DFT results

PBE+D3 gives the (0001) surface of alpha-Ga2O3 (space group R-3c) (9.1 Å film) an IP of 6.83 eV. DFT-LDA gives a nanosheet of SSeSn (space group P3m1) (3L) (remark: doubtful) an IP of 6.21 eV. RPBE gives a (110) slab of PbCl₂ (lead dichloride) (space group Fm-3m) (film thickness 9.8 Å) an IP of 6.61 eV. DFT (r2SCAN) gives a (100) slab of GaIn₂Sb₃ (space group Imm2) (film thickness 6.8 Å) an IP of 4.80 eV. Experiment gives BiSI (Pnma) an ionisation energy of 6.1 eV (approximate, BiOI contamination on sample surface). DFT (r2SCAN) predicts that a (010) slab of BiSI (bismuth sulfide iodide) (space group Pnma) (film thickness 4.2 Å) has an IP of 6.61 eV. vdW-DF-cx gives a (100) slab of O₅PTa (space group P4/nmm) (film thickness 9.7 Å) an IP of 7.47 eV. DFT-LDA predicts that a (010) slab of ordered In₀.₅Al₀.₅P₀.₂₅As₀.₇₅ (space group Cm) (film thickness 6.2 Å) has an IP of 5.30 eV. PBE+D3 gives a (11-20) slab of MgGeN₂ (magnesium germanium nitride) (space group P3m1) (film thickness 6.4 Å) an IP of 4.87 eV.